Task: estimate the PBEsol on HSE06 geometries result for the complex formed by a Mg substitutional on Si and a C-on-Si antisite (Mg_Si–C_Si) in 4H-SiC (4H polytype, charge 0, spin 1, on the hexagonal site of Si and the quasi-cubic site of Si, about C1 symmetry, nucleus: C with 3 Si at 1.85 to 1.86 Å, with the most spin) (remark: the ground state is unsure).
Answer: ¹³C isotropic hyperfine parameter a_iso 35.7 MHz, dipolar part of the ¹³C hyperfine interaction, (A∥ − A_iso)/2 25.7 MHz and integrated spin magnetization in the atom's Voronoi volume 0.643 electrons

Task: estimate the r²SCAN+rVV10 result for an interstitial Pd atom (Pd_i) in MgZnSe2 (P-4m2, #115) (ordered alloy).
Answer: Bader charge on Pd for defect charge state q = +1 0.02 e and Bader charge on Pd for defect charge state q = 0 -0.44 e

Q: What does ωB97M-V/SMD//B3LYP-D4 with no outer waters and a literature proton hydration energy give for the aqueous equilibrium [Zr(C6H5O7)(OH)(H2O)4] ⇌ [Zr(C6H5O7)(OH)2(H2O)2]⁻ + H2O + H⁺ (ligand, in any protonation state: citrate) (remark: this method missed its lab check; the method's mean absolute error on like measurements is 4.1 log units)?
A: The negative base-10 logarithm of the acid dissociation constant at 25 °C is 1.3 and the ΔG°_rxn(25 °C) is 7.4 kJ mol⁻¹.

Task: estimate the HSE06-D3//r²SCAN+rVV10 result for Mo(CO)6 adsorbed on bare In0.5Ga0.5As(110) (coverage 0.69 per nm², intact) (remark: the same calculation in r2SCAN+rVV10 missed its lab check; the alloy is an ordered stand-in).
Answer: adsorption energy (negative if bound) -0.74 eV

Q: What does HISS give for H interstitial defect in a low-density amorphous InGaZnO4 network (4.75 g cm⁻³) (168-atom model no. 4) (remark: a learned potential made the glass; the activation energy is too high, to judge by measurements)?
A: The long-range migration barrier from the lowest-energy site, charge state +1 is 1.33 eV.

Q: What does HSE06 hybrid DFT give for the complex formed by the N self-interstitial and a Ge substitutional on Al (N_i–Ge_Al) in w-AlN (charge -1, spin 1/2, about Cs symmetry, nucleus: N with 3 Al at 1.87 to 1.89 Å and 1 Ge at 1.96 Å, 1.96 Å from the atom with the most spin, mean of 2 alike) (remark: this charge is never the stable one)?
A: The principal component of A(¹⁴N) with the smallest absolute value is 45.1 MHz, the principal component of A(¹⁴N) with the second-largest magnitude is 45.4 MHz, the largest-magnitude principal value of the ¹⁴N hyperfine tensor is 63.2 MHz and the core-polarization correction to the ¹⁴N Fermi-contact hyperfine coupling is -5.22 MHz.

Task: estimate the r²SCAN on HSE06 geometries result for the complex formed by a N substitutional on O and a Ca substitutional on Hf (N_O–Ca_Hf) in baddeleyite-type HfO2 (charge +1, spin 1, on the O site with 3 Hf at a mean 2.08 Å, about C1 symmetry, nucleus: N with 1 O at 1.26 Å, 2 Hf at 2.30 to 2.93 Å and 1 Ca at 2.37 Å, part of the defect and with the most spin) (remark: in a test radical the isotropic part was over 25% off the all-electron value).
Answer: isotropic ¹⁴N hfcc 42.0 MHz and ¹⁴N anisotropic hyperfine constant b (A∥ = a + 2b) -19.1 MHz

Task: estimate the r²SCAN+rVV10//rev-vdW-DF2 result for H loss from adsorbed Si3H8 to give SiH3SiH2SiH2* and H* on the Ni/Si termination of NiSi(111) after preadsorption of 8.6 CO/nm² (simulation cell of 1.16 nm² in the surface plane) (remark: not checked against measurements; the surface itself rearranges; the layer rearranges into a higher form than its reference, and a lower one may exist).
Answer: surface reaction energy ΔE, each adsorbate in its own cell -0.44 eV

Q: What does r2SCAN meta-GGA give for a Zn atom (bonded to 4 O; 2.62 Å from the defect) at interstitial H (charge +1; as a hydroxyl; nearest metals Ga at 2.4 Å, Zn at 2.5 Å, Zn at 2.6 Å, Ga at 2.8 Å and Ga at 3.1 Å) in gallium zinc oxide (amorphous, 2 Ga per 1 Zn) (remark: such values missed their lab check; a learned potential made the glass)?
A: The C_Q(⁶⁷Zn) is 20.8 MHz and the quadrupolar asymmetry parameter ηQ is 0.73.

Q: What does rev-vdW-DF2//r²SCAN+rVV10 give for the removal of one surface atom as Mo(g) on Mo(100) + 15.2 H/nm² (adsorbed on the bare surface) (lateral cell area of 0.79 nm²) (remark: not checked against measurements; an upper bound; r2SCAN+rVV10's magnetism here may be an artefact)?
A: The E_removal (easiest site found, any ligands from the surface) is 7.38 eV.

Task: estimate the DFT (PBEsol) result for randomly placed S atoms on Ru sites in Ru (P63/mmc) (3.1 per 100 lattice sites).
Answer: minimum interatomic distance r_min for S-S pairs 3.13 Å, shortest S–Ru distance 2.28 Å and minimum interatomic distance r_min for Ru-Ru pairs 2.55 Å

Task: estimate the r2SCAN meta-GGA result for Hf0.5Zr0.5O2 with the monoclinic P21/c structure, N incorporated on 3.12% of anion sites, O-site vacancies (1.56%) providing charge compensation (epitaxially strained to the (001) plane of the polar phase at 0% biaxial strain, in its own lowest-energy orientation, single Hf16Zr16O61N2 SQS) (remark: not checked against measurements).
Answer: total energy relative to the ferroelectric orthorhombic (Pca2_1) film -56.7 meV per formula unit

Q: What does r²SCAN + T-matrix and Boltzmann transport give for Cu on Zn's site in wurtzite ZnO (P63mc) (charge +1, 2 unpaired electrons, no free-carrier scattering, 1e20 defects/cm³, averaged over directions) (remark: this method missed its lab check on dopants that give free carriers; the defect's scattering is probably a little low; leaves out scattering by the defect's spin or reorientation; the change in the bonds probably reaches beyond the atoms calculated; sensitive to a small gap between the defect's levels)?
A: The kL (T = 200 K) is 61.0 W/(m K), the kL (T = 400 K) is 28.6 W/(m K) and the kL (T = 600 K) is 18.0 W/(m K).

Task: estimate the LAK on r²SCAN geometries result for InSb (F-43m) with Te on 6.25% of the Sb sites (9.0×10²⁰ cm⁻³) (periodic array of neutral dopants, at the undoped r2SCAN+rVV10 lattice, no spin-orbit coupling) (remark: the same calculation in HSE06 missed its lab check).
Answer: shift of the absorption onset to higher energy on filling the rigid bands of the undoped host with as many electrons 1.071 eV, rigid-band electron optical effective mass of the undoped host at equal carrier density 0.210 m_e and unscreened plasmon energy of the undoped host at matched electron density in the rigid-band approximation (RBA) 2.43 eV

Task: estimate the r²SCAN+rVV10//rev-vdW-DF2 result for the reaction Al(C2H5)2(Cp)* → Al(C2H5)(Cp)* + C2H5* on Al/Rh-terminated RhAl(110) (remark: the same calculation in rev-vdW-DF2 missed its lab check; an adsorbate's ring lies on the surface, and has nearly left its metal).
Answer: transition-state energy relative to the adsorbed reactant 0.23 eV

Q: What does LAK on r²SCAN geometries give for an O atom (bonded to 4 Zn at 1.91 to 2.14 Å) in amorphous In-Zn oxide (In:Zn = 1:5) (defect-free, quenched sample 4) (remark: such values missed their lab check; a learned potential made the glass)?
A: The NQCC C_Q for ¹⁷O is -2.10 MHz.

Q: What does rev-vdW-DF2 give for HI on Cl-precovered Ir(111) (7.8 Cl/nm²) (simulation cell of 1.03 nm² in the surface plane) (remark: the layer rearranges into a higher form than its reference, and a lower one may exist; the search may have missed a lower arrangement of the layer)?
A: The shortest I–Ir bond length between adsorbate and surface is 2.72 Å and the d(I–H) in the adsorbate is 1.66 Å.

Q: What does r²SCAN+rVV10 give for a gain peak (mostly the C-O stretch of CO bonded to Mo; the higher in wavenumber of 2 such) in the infrared difference spectrum (after less before, reacting groups only, field normal to the surface, 20 cm-1 line width) of the step Mo(CO)6 → Mo(CO)5* + CO* on clean Al(111) (lateral cell size 1.1 nm²) (remark: not checked against measurements; the product may have lower forms)?
A: The height-matched single-line IR intensity gained per simulation cell is 870 km/mol.

Q: What does PBEsol on r²SCAN+rVV10 geometries give for a perovskite (BaZrO3)_8 cell with 1 H inserted interstitially and In occupying 1 of the Zr positions (lowest-energy ordering sampled, stress-free Pm structure, pseudocubic axes labeled so that a ≤ b ≤ c) (remark: not checked against measurements)?
A: The site-averaged aa component of the Ba Born effective charge tensor is 2.72 e, the avg. Ba Born effective charge (BEC, bb component) is 2.75 e, the mean Z*cc(Ba) is 2.76 e, the site-averaged aa component of the Zr Born effective charge tensor is 5.98 e, the avg. Zr Born effective charge (BEC, bb component) is 5.83 e and the mean Z*cc(Zr) is 5.99 e.

Q: What does one-shot HSE06 on r²SCAN+rVV10 orbitals and geometries give for a vacuum-separated ZrO2 (001) slab containing 6 cation layers and constructed from the monoclinic structure (space group P21/c) (bare 2×1 supercell of 54 Å² with 1 Si substituting for Zr, dopants in the surface cation layer) (remark: not checked against measurements; the k-mesh can miss a band edge)?
A: The ionisation potential of the dopant-side surface is 8.62 eV, the ionization energy I of the face farther from the dopants is 8.86 eV, the EA (surface nearest the dopants) is 3.13 eV, the EA (far face) is 3.37 eV and the calculated energy gap (counting any surface states) is 5.49 eV.

Task: estimate the PBEsol on r²SCAN geometries result for Mn diffusing by the vacancy mechanism in Mo2C (Pbcn, #60) (on the Mo site, paired with a V_Mo, axes a < c < b) (remark: not checked against measurements; a lower path may be missing; activation energies built on it missed their lab check).
Answer: migration energy along [100] 2.79 eV, upper bound on the migration barrier within the (010) plane 2.91 eV, upper bound on the migration barrier for three-dimensional diffusion 2.91 eV and highest saddle-point energy for solute jumps, relative to the most stable solute–vacancy pair 2.08 eV

Task: estimate the transition-state theory on HSE06-D3(BJ)//r²SCAN+rVV10 result for the reaction H(g) + CH3* → CH4(g) (abstraction by a radical) at a surface C atom on otherwise H-covered diamond(110) (a neighbouring C bears H, 1.07 nm² cell) (remark: r2SCAN+rVV10 missed its lab check on barriers).
Answer: decadic logarithm of the rate per available site in 1/s, from the gas phase over the barrier, at 1 Torr and 700 °C 0.1, decadic logarithm of the rate per available site in 1/s, from the gas phase over the barrier, at 1 Torr and 900 °C 1.0 and decadic logarithm of the rate per available site in 1/s, from the gas phase over the barrier, at 1 Torr and 1100 °C 1.7

Task: estimate the harmonic transition-state theory on r²SCAN+rVV10//rev-vdW-DF2 result for breakdown of SiF(CH3)3 already adsorbed on platinum (111) into SiF(CH3)2* and CH3* (remark: the same calculation in rev-vdW-DF2 missed its lab check on barriers).
Answer: log10 of the rate constant of the forward reaction in s⁻¹ at 200 °C 1.9, log10 of the rate constant of the forward reaction in s⁻¹ at 300 °C 3.6, log10 of the rate constant of the forward reaction in s⁻¹ at 400 °C 4.8, 300 °C reverse rate constant per site at unit coverages, log10(k/s⁻¹) -6.3 and log10 of the reaction probability per gas-surface collision at 300 °C -6.6

Q: What does r²SCAN on HSE06 geometries give for Zn on Ga's site next to Zn on Ga's site in wurtzite GaN (P63mc) (charge 0, spin 1, about Cs symmetry, nucleus: Ga with 4 N at 1.92 to 1.95 Å, 3.7 Å from the atom with the most spin, mean of 2 alike) (remark: probably depends on the cell's size; the isotropic part lacks core polarization; in a test radical the isotropic part was over 25% off the all-electron value)?
A: The isotropic hf interaction constant a of ⁶⁹Ga is -24.0 MHz and the ⁶⁹Ga anisotropic hyperfine parameter b (A∥ = a + 2b) is 0.50 MHz.

Task: estimate the HSE06 hybrid DFT result for vanadium on Mo's site beside O on Se's site in free-standing monolayer 2H-MoSe2 (remark: such sites, shapes and spins missed their lab check).
Answer: separation between the V atom and its closest neighbour, O, for q = 0 1.91 Å, Bader (QTAIM) charge of the V atom, q = 0 1.45 e, separation between the O atom and its closest neighbour, V, for q = 0 1.91 Å, Bader (QTAIM) charge of the O atom, q = 0 -1.13 e, total magnetic moment (spin only) in charge state -1 0.0 μB and separation between the V atom and its closest neighbour, O, for q = -1 1.95 Å

Task: estimate the r²SCAN on HSE06 geometries result for an Au substitutional on Zr (Au_Zr) in monoclinic ZrO2 (P2_1/c, #14) (charge 0, spin 1/2, about C1 symmetry, nucleus: O with 1 Au at 1.98 Å and 2 Zr at 2.11 to 2.16 Å, 2.78 Å from the atom with the most spin) (remark: this charge is never the stable one; in a test radical the isotropic part was over 25% off the all-electron value).
Answer: a_iso(¹⁷O) -6.14 MHz and A_dip(¹⁷O) (A∥ = A_iso + 2A_dip) -3.68 MHz

Q: What does r²SCAN with a full core hole give for the O atom (of those within 4 Å) whose 1s level changes most at an O vacancy (charge +2) in In-Ga-Zn oxide (amorphous, 1:1:2 metal atomic ratio) (remark: such values missed their lab check; a learned potential made the glass; some sites aren't minima in HSE06; most sites include a lasting rearrangement of the glass)?
A: The 1σ width of the distribution of O K-edge spectral centroids over 35 absorbing sites is 0.24 eV, the normalized first moment of the O K-edge XAS (528 to 548 eV, 1 eV broadening, aligned to the measured ZnO peak), averaged across the 3 sites with bonds to 1 Ga and 2 Zn is 538.66 eV, the normalized first moment of the O K-edge XAS (528 to 548 eV, 1 eV broadening, aligned to the measured ZnO peak), averaged across the 5 sites with bonds to 1 Ga and 3 Zn is 538.51 eV, the normalized first moment of the O K-edge XAS (528 to 548 eV, 1 eV broadening, aligned to the measured ZnO peak), averaged across the 3 sites with bonds to 2 In and 2 Zn is 538.26 eV, the O K-edge NEXAFS centroid position (528 to 548 eV, broadened by 1 eV, energy axis calibrated on the experimental ZnO peak, mean of the 3 absorbing sites with a first coordination shell of 1 In, 1 Ga and 1 Zn) is 538.54 eV and the O K-edge NEXAFS centroid position (528 to 548 eV, broadened by 1 eV, energy axis calibrated on the experimental ZnO peak, mean of the 5 absorbing sites with a first coordination shell of 1 In, 1 Ga and 2 Zn) is 538.49 eV.

Q: What does HSE06 ΔSCF on r²SCAN+rVV10 geometries give for an N atom (bonded to H, N and C) of intact adsorbed benzotriazole on hydroxylated (001) surface of anatase TiO2 with 4.7 terminal OH groups per nm² (surface coverage 0.78 nm⁻²) (remark: its lab check passed, but had no case like this; the real surface's full reconstruction is left out)?
A: The BE(N 1s) relative to E_vac of the surface prior to adsorption (single-line experimental calibration) is 406.88 eV.

Q: What does HSE06 hybrid DFT give for the complex formed by a vacant O site and a Ga substitutional on Al (Vac_O–Ga_Al) in θ-Al2O3 (most stable geometry for each charge state) (remark: not checked against measurements)?
A: The (0/−) CTL above the VBM is 6.34 eV, the pressure coefficient of the (0/-1) charge transition level with respect to the valence band edge is 18 meV/GPa and the ∂(E_CBM − ε(0/-1))/∂P is 28 meV/GPa.

Q: What does r²SCAN ΔSCF on r²SCAN+rVV10 geometries give for a surface Ti atom (bonded to 5 N, and to N of the adsorbate; 0.2 Å above the adsorbate-free surface's top heavy atom) beside the adsorbed product of the step SiH3(NiPr2) → SiH3* + NiPr2* on bare TiN (100) substrate (surface coverage 0.86 nm⁻²) (remark: its lab check passed, but had no case like this; its calibration, in a metal, may not carry over; the product may have lower forms)?
A: The Ti 2p3/2 binding energy (referenced to the Fermi level, calibrated to one measured line) is 455.33 eV.

Task: estimate the HSE06 on r²SCAN geometries result for an O atom (bonded to 2 In and 2 Zn; 3.84 Å from the defect) at interstitial H (charge +1; as a hydroxyl; nearest metals In at 2.6 Å, Zn at 2.6 Å, In at 2.6 Å, In at 2.7 Å and In at 3.2 Å) in indium zinc oxide (amorphous, 1 In per 1 Zn) (remark: such values missed their lab check; a learned potential made the glass).
Answer: NQCC C_Q for ¹⁷O 2.26 MHz

Task: estimate the HSE06 ΔSCF result for an O atom (bonded to 3 Hf at 1.97 to 2.66 Å; 2.8 Å from the defect's centre; 2.5 Å into the amorphous HfO2 from the SiO2/HfO2 interface nearest the channel's upper face) at an O vacancy (charge 0; 2.9 Å into the amorphous HfO2 from the SiO2/HfO2 interface nearest the channel's upper face) in a stack of film of HfO2 on SiO2-covered Si(110) (remark: atoms' shifts narrowly missed their lab check; one small model of the interface; includes this model's interface dipole; not converged with the cell's size).
Answer: O 1s BE shift vs. the mean BE inside defect-free a-SiO2 on the channel's top surface -2.22 eV